Calculated properties

crystal	space group	case	theory	remark	result
Ag (silver)	Fm-3m	substitutional nickel atom	DFT (r2SCAN)	-	q_Bader(Ni) 0.06 e; local magnetic moment on Ni 0 μB; defect relaxation volume -7.3 Å3; minimum Ni-Ag distance 2.84 Å
Ni atom inserted into amorphous Si4O5N2	-	0 charge state, average over supercells	DFT (r2SCAN)	a learned potential made the glass; a saddle is unconfirmed	Bader charge on the nickel (Ni) atom at the migration transition state -0.03 e; net spin moment at the migration saddle point 0.0 μB; dNN(Ni) at the migration transition state 1.93 Å; transition-state strain energy of the glass matrix for migration 1.75 eV
bare Ni(111) surface	-	surface Ni atom (bonded to 9 Ni, and to Cl of the adsorbate; level with the adsorbate-free surface's top heavy atom; one of 7 alike) beside the adsorbed product of the step MoCl5 → MoCl4* + Cl*, surface coverage 1.20 nm⁻²	r2SCAN on r2SCAN+rVV10 geometries	the product may have lower forms	ground-state Bader charge of Ni 0.12 e; final-state Bader charge of Ni, including the core-hole charge 0.24 e; site-resolved Ni spin moment in the electronic ground state 0.83 μB; Ni atomic spin moment (core-hole state) -0.03 μB; range of initial-state Ni 2p3/2 core-level shifts among like atoms (max − min) 0.13 eV
RhSi (rhodium silicide)	Pnma	nickel diffusion via vacancies, Si-site species + V_Si pair, cell setting with b < a < c	DFT (r2SCAN)	-	Q_Bader(Ni), lowest-energy state 0.17 e; local magnetic moment on Ni in the most stable configuration 1.06 μB; defect relaxation volume in the ground state -4.6 Å3; shortest Ni–Si interatomic distance in the most stable configuration 2.46 Å; shortest Ni–Rh interatomic distance in the most stable configuration 2.52 Å